Calculated properties

Crystal  Case  Functional  Remark  Result
dried amorphous SiO2, with strained, exposed Si and 1.4 free OH per nm²  surface Si atom (bonded to 3 O, and to C of the adsorbate; 1.2 Å below the adsorbate-free surface's top heavy atom) beside reacted C2H4 (inserted into a surface Si-O bond), coverage 0.69 per nm²  PBEsol ΔSCF on r2SCAN+rVV10 geometries  its lab check passed, but had no case like this; one small patch, and a learned potential made the glass; the surface is metastable, as it has a lower form; other products may be lower  silicon 2p3/2 ionisation energy referred to the adsorbate-free surface's vacuum level after calibration against a single measured line 108.24 eV; Si 2p3/2 core-level shift with respect to the substrate line -0.33 eV
dissociation of adsorbed SiCl2CH3 into adsorbed CH3 and SiCl2 on the Si-terminated CoSi2(111) surface  -  harmonic transition-state theory on optB88-vdW//rev-vdW-DF2  the same calculation in rev-vdW-DF2 missed its lab check on barriers  log10 of the forward rate constant in s⁻¹ at 200 °C 2.3; log10 of the forward rate constant in s⁻¹ at 300 °C 4.0; log10 of the forward rate constant in s⁻¹ at 400 °C 5.3; log10 k_b (s⁻¹ per site, unit coverages) at 300 °C 5.5
amorphous InGaZnO4 (cooled at 270 K/ps)  In atom (bonded to 6 O; 3.53 Å from the defect) at interstitial H (charge -1; as H on metal; nearest metals Ga at 1.6 Å, Ga at 2.2 Å, In at 2.2 Å, Ga at 2.8 Å and Zn at 3.0 Å)  LAK on r2SCAN geometries  such values missed their lab check, which had only other elements; a learned potential made the glass; usually not the lowest form at this charge  ¹¹⁵In quadrupolar coupling constant C_Q 226 MHz
gas-phase reaction MoOF4 + SiH3OSiOSiH3 → MoO(SiF(OSiH3)2)F3  second reactant: a molecular model of a twofold Si, which is a silylene; surface modeled: silica  r2SCAN-D4//ωB97X-D3(BJ)  not checked against measurements  enthalpy change from reactants to products at 298 K -199.7 kJ mol⁻¹